Formula, Case, Method, Remark, Common logarithm of the equilibrium binding constant at 25 °C, Standard Gibbs free energy change for the reaction at 25 °C [kJ mol⁻¹]
aqueous complexation of [Cu(H2O)4]⁺ by CO3²⁻ yielding [Cu(CO3)(H2O)2]⁻ + 2 H2O, "ligand, in any protonation state: carbonate", ωB97M-V/SMD//B3LYP-D4 with no outer waters, this method missed its lab check; the method's mean absolute error on like measurements is 8.1 log units, 12.4, -70.8